First-principles data

Calculations on Ge(AsO4)(OH)·H2O (P-1) with r2SCAN+rVV10 yield a density of 3.74 g/cm³, an energy above competing phases of 24 meV/atom and a cohesive energy of 4.18 eV/atom.
Calculations on the cadmium iron iodide CdFeI4 (I-4, No. 82) with r2SCAN+rVV10 yield a volume of 38.7 Å³ per atom.
With PBE0, we obtain for the rubidium lithium aluminum fluoride Rb2LiAlF6 (Fm-3m, No. 225) a formation energy of -3.31 eV per atom.
With r²SCAN, we obtain for lithium magnesium germanate (Pc, No. 7) a net magnetic moment of 0.00 μB per atom.
With r²SCAN, we obtain for divanadium carbide (P-3m1, No. 164) a density of 5.86 g/cm³, an energy above competing phases of 12 meV/atom, a cohesive energy of 6.21 eV/atom and a states at Fermi level of 0.35 per eV per atom. Experiment gives V2C (P-3m1) a density of 5.75 g/cm³ (Mo2C type, x-ray).
With r2SCAN+rVV10, we obtain for the calcium promethium sulfide Ca2Pm3S4 (P-3m1, No. 164) (remark: 4f moments left out) a net magnetic moment of 0.00 μB per atom.
With r²SCAN, we obtain for the barium platinum arsenide Ba5PtAs3 (P6_3/mcm, No. 193) a density of 5.78 g/cm³, an energy above competing phases of 118 meV/atom, a cohesive energy of 3.86 eV/atom and a states at Fermi level of 0.61 per eV per atom.
With GGA-PBE, we obtain for intermetallic RbAu2 (Fd-3m, No. 227) a volume of 24.8 Å³ per atom.
Calculations on Cs4GeO4 (P-42_1c, No. 114) with r²SCAN yield a net magnetic moment of 0.00 μB per atom.
Calculations on LaRuP (P63/mmc) with GGA-PBEsol yield a density of 7.52 g/cm³ and a states at Fermi level of 0.92 per eV per atom.
Calculations on MnAs2O4 (P4_2/mbc, No. 135) with PBEsol+DMFT at 600 K, paramagnetic yield a largest instantaneous local moment along one axis by DMFT of 4.85 μB, a paramagnet's largest lasting local moment along one axis by DMFT of 4.8 μB and a gap of the paramagnet by DMFT of 3.3 eV.
Calculations on AgBS3 (Cc, No. 9) with r2SCANh yield a calculated band gap of 2.54 eV.
With r2SCAN+U, we obtain for titanium dioxide-II a density of 4.31 g/cm³ and an energy above competing phases of 6 meV/atom. In experiments on it, the density is 4.37 g/cm³ (srilankite).
Calculations on intermetallic NaAcPb2 (Fm-3m, No. 225) with r2SCAN+rVV10 yield a formation energy of -0.44 eV per atom.
With GGA-PBE, we obtain for intermetallic Cs4Pb4Sn5 (Cm, No. 8) a density of 5.20 g/cm³, an energy above competing phases of 14 meV/atom and a cohesive energy of 2.57 eV/atom.
With r²SCAN, we obtain for W2OsB2 (Cmmm) (no spin) a density of 17.22 g/cm³, a cohesive energy of 7.48 eV/atom and a states at Fermi level of 0.419 per eV per atom.
With r2SCAN+rVV10, we obtain for Tl2FeSe2 (C2/m) a volume of 26.7 Å³ per atom.
With HSEsol, we obtain for potassium hexachlorotellurate (P2_1/c, No. 14) a calculated least direct gap of 3.74 eV, a calculated band gap with spin-orbit coupling of 3.38 eV, a density of 2.60 g/cm³ and an energy above competing phases of -46 meV/atom. In experiments on K2TeCl6 (phase not stated), the density is 2.68 g/cm³.
With r2SCAN+U fit to orders, we obtain for the nickel iron fluoride NiFe2F6 (C2/m, No. 12) (transition: Curie) a mean-field Curie temperature by the fit to orders of 50 K, a Curie-Weiss temperature by the fit to orders of -18 K, a magnon bandwidth by the fit to orders of 16 meV and a spin-wave stiffness by the fit to orders of 21 meV Å².
With a learned potential, we obtain for Cu2O2Cl (P2_1/m, No. 11) a height above the crystal of the lowest other structure that a search finds, as a learned potential alone relaxes both of -32 meV per atom.
With r2SCAN+rVV10, we obtain for LiMo2S4F (R3m, No. 160) a shear modulus of 35 GPa and a Young's modulus of 86 GPa.
Calculations on the potassium manganese sulfide KMn2S2 (I4/mmm, No. 139) with GGA-PBE yield a largest atomic moment of 2.98 μB, a magnetisation of 0.00 T, a size of the spin polarisation at Fermi level of 0.0 % and a lead of parallel spins over the best other order of -229 meV per magnetic atom.
With r²SCAN, we obtain for Mg4TiSi3O12 (P1, No. 1) an electronic permittivity by r2SCAN of 2.99.
Calculations on FeCo4NiPt2 (P4/mmm) with r²SCAN yield a largest atomic moment of 3.13 μB, a magnetisation of 1.48 T, a size of the spin polarisation at Fermi level of 67 % and a lead of parallel spins over the best other order of 88 meV per magnetic atom.
With r2SCAN+rVV10, we obtain for CsKPt (P63/mmc) a calculated band gap of 1.84 eV.
Calculations on the sodium lutetium iron oxide Na5Lu3Fe2O10 (C2/m, No. 12) (double counting: following, kelvin: 600) with PBEsol+DMFT at 600 K with no U on the anions yield a magnetic ions' share of the states at the poorer edge of the gap by DMFT, taken as 0 if there is no gap or a wide band sets it of 0.0 %.
Calculations on the potassium actinium palladium oxide KAcPd2O4 (P4/mmm, No. 123) with r²SCAN yield a formation energy of -1.74 eV per atom.
With an optimally tuned hybrid (PBE-based, with a spin-orbit correction), we obtain for Bi(OH)F2 (P1, No. 1) a calculated excess of the least direct gap over the band gap, by the optimally tuned hybrid of 0.22 eV.
With diffusion Monte Carlo on cohesion (with LDA's fixed nodes), we obtain for yttrium orthoaluminate (Pnma, No. 62) a cohesive energy by diffusion Monte Carlo of 6.96 eV per atom.
With r²SCAN, we obtain for the molybdenum technetium silicide MoTc2Si (P4/mmm, No. 123) a net magnetic moment of 0.00 μB per atom.
Calculations on KW(PO4)2 (C2/m, No. 12) with r²SCAN yield a density of 3.94 g/cm³, an energy above competing phases of 33 meV/atom and a cohesive energy of 5.53 eV/atom.
Calculations on the cesium thallium chloride Cs3TlCl6 (R-3c, No. 167) with r2SCAN+rVV10 yield a volume of 37.5 Å³ per atom.